First-principles data

We ran PBEsol on ordered Hf0.5Ti0.5N (space group #123) and found that its elastic stiffness constant C13 is 110.7 GPa, its elastic stiffness constant C33 is 655.9 GPa, its elastic stiffness constant C44 is 143.6 GPa, its ν_H is 0.238, its longitudinal sound speed in the polycrystalline material is 7.283 km s⁻¹ and its aggregate shear-wave velocity V_S is 4.268 km s⁻¹.